DFT results

| compound | symmetry | system | functional | d(Ge–N) of the most stretched bond at tensile strain ε = 0% [Å] | d(Ge–N) of the most stretched bond at tensile strain ε = 1% [Å] | d(Ge–N) of the most stretched bond at tensile strain ε = 2.5% [Å] | d(Ge–N) of the most stretched bond at tensile strain ε = 5% [Å] | d(Ge–N) of the most stretched bond at tensile strain ε = 7.5% [Å] | d(Ge–N) of the most stretched bond at tensile strain ε = 10% [Å] |
|---|---|---|---|---|---|---|---|---|---|
| Ge3N4 | P63/m | β-Si3N4-type structure, in tension along [10-10], other stresses relaxed | DFT (r2SCAN) | 1.849 | 1.854 | 1.865 | 1.885 | 1.908 | 1.937 |